Computed values

1. BaSrCu2 [P63mc]: r2SCAN+rVV10 R(450 nm) 42 %, R(550 nm) 57 %, R(633 nm) 72 %, R(650 nm) 71 %
2. orthorhombic ScRuIrGa [Pmmm]: r²SCAN R(450 nm) 45 %, R(550 nm) 45 %, R(633 nm) 43 %, R(650 nm) 42 %
3. orthorhombic CaYPtZn [Amm2]: r²SCAN R(450 nm) 50 %, R(550 nm) 60 %, R(633 nm) 65 %, R(650 nm) 65 %
4. Ta5Ru [P4/mmm]: r²SCAN R(450 nm) 53 %, R(550 nm) 57 %, R(633 nm) 61 %, R(650 nm) 62 %